r2SCAN+D3(BJ) run on monoclinic ordered Zr0.5Ti0.5I2 in Cm, no. 8, atomically thin sheet, thickness 1 layer finished: cleavage energy = 0.27 J/m2